Computed values

LDA run on CrMn2Co (Fm-3m, No. 225), (110) biaxial strain, ε_∥ = +2.4%, ε_⊥ = 0 (remark: doubtful) finished: magnetic moment per atom = 1.19 Bohr magnetons per atom
r2SCAN+SOC run on Y2Pt3PdGa2 (P3m1, No. 156) finished: density of states within about 0.2 eV of the Fermi energy = 0.493 states/eV per atom